EuIn2Si2 (P4mm, #99) by GGA-PBEsol -> ρ 5.327 g/cc, average distance from each atom to its closest neighbor 2.790 angstrom, lattice parameter a 4.378 angstrom, c 7.121 angstrom, average nearest-neighbor distance at the 9-coordinate Eu site 3.238 angstrom
AuP2SbSe6 (C2, #5) by r2SCAN+D3(BJ) -> average nearest-neighbor distance at the 6-coordinate Au site 2.922 angstrom
Cd2HgTe3 (I-4m2) by GGA-PBE -> C44 18.38 GPa, Hill-averaged Poisson ratio 0.332, polycrystalline P-wave velocity 2.930 km s⁻¹, polycrystalline transverse sound velocity 1.468 km s⁻¹, Debye temperature from elastic wave velocities 148.3 K
SnPbSSe, freestanding sheet, isotropic in-plane strain of +1.5% by HSE06@PBE (remark: doubtful) -> ionisation energy 5.04 eV
CuAu-ordered GaAlN2 (P-4m2) by GGA-PBE -> energy relative to the Pmn21 phase 9.46 meV per atom
B6P5N (Cm) by r²SCAN -> shortest B–X distance (X in the first shell) 1.646 angstrom, longest B–neighbour distance in the first coordination sphere 1.919 angstrom
HfSnS4 (Imma), -1.5% biaxial strain in the (010) plane by MACE-MPA-0 (machine-learned potential) -> energy relative to the unstrained structure 3.130 meV per atom, ⟨σ∥⟩ (tension positive) -1.417 GPa
TlRbSn2I6 (P4/mmm) by PBE+D3(BJ) -> lowest optical phonon frequency at Γ (imaginary shown as negative) -55.82 cm⁻¹
HfSiO4 (Cmmm, #65), under an applied pressure of 6 GPa by SCAN -> effective mass of electrons 0.56 m_e
In2Ga2P3Sb (Pm) by PET-MAD-S 1.6 (machine-learned potential) -> Debye temperature from elastic wave velocities 292.5 K
MgGa2N2 (R-3m, #166) by PBE+D3 -> volume 11.9 Å³/atom
MgI2O6 (P3, #143), under biaxial strain of -0.8% in the (0001) plane by PET-OMAD-S+D3(BJ) (machine-learned potential) (remark: doubtful: it relaxed to a cell whose proportions differ from the given one's by over 8%) -> energy relative to the unstrained structure 0.613 meV per atom, ⟨σ∥⟩ (tension positive) -0.959 GPa
Cs2AgPBr6 (P4/mmm, #123), using the Cs2AuPBr6 cell parameters by WC -> electronic DOS in a window of about ±0.2 eV centered on the Fermi energy 0.144 states/eV per atom
Mo3Sb2 (R-3m), at 6 GPa by RPBE -> calculated bandgap energy 0.00 eV
TiMoTe4 (P2/m, #10) by GGA-PBE -> electronic DOS in a window of about ±0.2 eV centered on the Fermi energy 0.743 states/eV per atom
GaAl2BAs4 (Cm, #8), +1.6% [100] uniaxial strain by r²SCAN -> effective mass of electrons 0.19 m_e